[PBEsol] tetragonal Zr2Rh12AlGa [I4/mmm, No. 139]: cell volume per atom = 14.3 Å³ per atom
[PBEsol] cubic Rh3Sn [Pm-3m, No. 221], (111) slab, 6.8 Å film: calculated bandgap energy = 0.00 eV